HSE06 run on KSrMgF5 (P4/nmm) finished: calculated band gap = 8.6 eV
r2SCAN+U+rVV10 run on Fe3(H2PO4)(PO4)(OH)5·H2O (Cm) finished: net moment = 0.0 μB/atom
r2SCAN+rVV10 run on Cu2BeS2 (I-42d) finished: net moment = 0.0 μB/atom
r²SCAN run on K2MgCd3Bi4 (P-4m2) finished: volume = 32 Å³/atom